Crystal	Symmetry	System	Method	Remark	Result
MgAl₂SiN₄	I4̄2m	(110) slab	r2SCAN+rVV10	-	surface energy 2.57 J/m2
NdVGe₃	P6₃/mmc	(101̄0) slab	r2SCAN	-	surface energy 1.15 J/m2
Cu₁₅Te₈	P3m1	-	r2SCAN	-	bulk modulus 54 GPa
SrSiTeO₆	P312	(21̄1̄2) slab	band alignment in G0W0 (on r2SCAN's bands)	about 3.2 eV less on a face of like energy	ionisation energy by G0W0 at the most stable face 9.01 eV; electron affinity by G0W0 at the most stable face 2.30 eV
Nb6IrGa	Pm-3	(211) surface	r2SCAN	-	work function 3.99 eV
Zn₃Ru₄O₁₂	Im3̄	neutral Vac_{O}, O-rich growth conditions	r2SCAN	-	formation energy 3.38 eV
Ca2FeO4	Cmce	-	r2SCAN+U	-	volume 11.9 Å³/atom
Zn2SiO4	Pbca	interstitial Cu	r2SCAN	-	volume that one added Cu atom takes up 16.4 Å³; change of the cell's net moment with one Cu atom added 0.00 μB